DFT results

1. CoMn₂S₃ (space group #5): r2SCAN+rVV10 magnetic moment 0.3 μB per atom
2. MoOCl₃ (space group #113): HSE06 magnetic moment 0.0 μB per atom
3. Cu2ZrO5 (space group P-1): r2SCAN magnetic moment 0.0 μB per atom
4. BeSiN₂ (space group #26): r2SCAN magnetic moment 0.0 μB per atom
5. Gd₂Ni₂O₅ (space group #2): r2SCAN+U magnetic moment 0.0 μB per atom
6. BiVO3 (space group Cc): r2SCAN+U magnetic moment 0.0 μB per atom
7. KMo₃O₈ (space group #15): r2SCAN+U magnetic moment 0.0 μB per atom
8. Pt2SnVSe6 (space group Pmn21): r2SCAN+rVV10 (remark: the magnetic order is undecided) magnetic moment 0.1 μB per atom
9. Cd3MnFe4Ga4S16 (space group P1): r2SCAN (remark: the magnetic order is undecided) magnetic moment 0.2 μB per atom
10. RbNdTa₂O₆ (space group #190): r2SCAN (remark: 4f moments left out) magnetic moment 0.0 μB per atom
11. Ti2SnO5 (space group P21): r2SCAN+rVV10 magnetic moment 0.0 μB per atom
12. TaVGe₂ (space group #6): r2SCAN magnetic moment 0.0 μB per atom
13. TeO₂ (space group #19): r2SCAN+rVV10 magnetic moment 0.0 μB per atom
14. Cu₂RuO₅ (space group #1): r2SCAN magnetic moment 0.1 μB per atom
15. Ti₄NbMoAl₂ (space group #38): r2SCAN magnetic moment 0.0 μB per atom
16. TaNbS (space group P4/nmm): r2SCAN+rVV10 magnetic moment 0.0 μB per atom